DFT results

La5Au2O2 [Fmmm] | r²SCAN+rVV10 | mean Bader basin volume (La): 25.8 Å³ | mean Bader basin volume (Au): 39.1 Å³ | mean Bader basin volume (O): 14.4 Å³
Cl8Ga2KRb [#148] | r²SCAN+rVV10 | hole mass (in the ab plane): 14 m_e | hole mass (along c): 7.9 m_e
Cl6MnNa2Pb [#146] | r²SCAN+U+rVV10 shifted to the HSE06 gap | onset of direct absorption at 1 per μm: 4.95 eV | computed onset above band gap: 0.15 eV | onset of direct absorption at 10 per μm: 5.12 eV | direct absorption at 589 nm: 0.00 per μm | efficiency of an ideal solar cell 0.5 μm thick by direct absorption: 0.0 %
Pt2CuB2 [I4/mmm] | DFT-r2SCAN | volume: 11.5 Å³ per atom
MgZn6V12O24 [P1] | r²SCAN+U | formation energy: -2.26 eV per atom
VCrMnGa [F-43m] | DFT-r2SCAN | colour CIELAB (L*): 76 | colour CIELAB (a*): 0.00 | colour CIELAB (b*): -5 | colour CIELAB (C*): 5
NiGeSe [P21/c] | DFT-r2SCAN | states at the Fermi level: 0.13 per eV per atom
AlBa2Se4 [#11] | r²SCAN+rVV10 | states at the Fermi level: 0.073 per eV per atom